Simulation summary

potassium lanthanum neptunium sulfide (K2LaNpS4) [P2/m] by r2SCAN+rVV10 => net magnetization 0.00 μB/atom
Fr3KPo2 [P-4m2] by r2SCAN shifted to the HSE06 gap+SOC => refractive index in the long-wavelength limit 2.10, high-frequency dielectric constant ε_∞ 4.42, real part of the complex refractive index at 589 nm 2.38, long-wavelength refractive-index anisotropy 0.003, refractive-index anisotropy at 589 nm 0.004, direct absorption onset at α = 1 μm⁻¹ 1.69 eV
intermetallic YAg8 [I4/mmm] by DFT-r2SCAN => ΔE_f -0.05 eV/atom
calcium palladium gallium silicide (Ca2Pd3GaSi4) [P-4m2] by DFT-r2SCAN => g(E_F) 0.35 per eV per atom
Ra(OH)Cl·2H2O [P4/nmm] by DFT-HSE06 => theoretical E_g 6.34 eV
intermetallic Ca4NiGa3 [Pmm2] by DFT-r2SCAN => occupation n_3d per Ni atom 9.1, E_F-referenced center of mass of the occupied Ni 3d partial DOS -1.57 eV, occupation n_4s per Ga atom 1.5, E_F-referenced center of mass of the occupied Ga 4s partial DOS -6.04 eV, occupation n_4p per Ga atom 2.9, E_F-referenced center of mass of the occupied Ga 4p partial DOS -1.69 eV
intermetallic Ti2TaZn6 [P6/mmm] by DFT-r2SCAN => electric field gradient (EFG) V_zz at titanium nuclei -7.66 ×10²¹ V/m², η of the EFG at Ti 0.03, size of the Ti NMR quadrupolar coupling C_Q 45.8 MHz, highest NQR transition frequency for Ti 9.80 MHz, electric field gradient (EFG) V_zz at tantalum nuclei -48.3 ×10²¹ V/m², η of the EFG at Ta 0.00
AgCu8Se6 [R-3] by DFT-r2SCAN => mean interband ε″ (800–2500 nm) 6.6